Computed values

We ran HSE06 on a carbon-on-oxygen substitution next to interstitial copper in alpha-quartz silica [P3221, trigonal] (charge 0, spin 1/2, about C1 symmetry, nucleus: Cu with 1 C at 1.82 Å and 1 O at 1.94 Å, part of the defect, 1.82 Å from the atom with the most spin) (remark: transition-metal guests' couplings missed their lab check; much of the isotropic part may be the PAW potential's error; the orbital term is left out, and may be large) and found that its ⁶³Cu principal hyperfine coupling constant (smallest in magnitude) is -96.5 MHz, its intermediate-magnitude principal value of the ⁶³Cu hyperfine tensor is -139 MHz, its principal value of A(⁶³Cu) with the largest magnitude is -279 MHz and its core spin-polarization contribution to A_iso(⁶³Cu) is -28.9 MHz.

When a substitutional copper impurity in diamond cubic silicon [Fd-3m, cubic] (charge +1, spin 1, about C3v symmetry, nucleus: Cu with 4 Si at 2.35 to 2.42 Å, part of the defect and with the most spin) is calculated with HSE06 (remark: transition-metal guests' couplings missed their lab check; the ground state is unsure; much of the isotropic part may be the PAW potential's error; the orbital term is left out, and may be large), the ⁶³Cu principal hyperfine coupling constant (smallest in magnitude) is -24.2 MHz, the intermediate-magnitude principal value of the ⁶³Cu hyperfine tensor is -24.2 MHz, the principal value of A(⁶³Cu) with the largest magnitude is -118 MHz and the core spin-polarization contribution to A_iso(⁶³Cu) is -10.8 MHz.

We ran HSE06 on a copper-on-gallium substitution in monoclinic gallium oxide (charge 0, spin 1, on the Ga site with 6 O at a mean 2.00 Å, about Cs symmetry, nucleus: Cu with 6 O at 1.94 to 2.05 Å, part of the defect and with the most spin) (remark: transition-metal guests' couplings missed their lab check; much of the isotropic part may be the PAW potential's error; the orbital term is left out, and may be large) and found that its ⁶³Cu principal hyperfine coupling constant (smallest in magnitude) is -278 MHz, its intermediate-magnitude principal value of the ⁶³Cu hyperfine tensor is -280 MHz, its principal value of A(⁶³Cu) with the largest magnitude is -323 MHz and its core spin-polarization contribution to A_iso(⁶³Cu) is -168 MHz.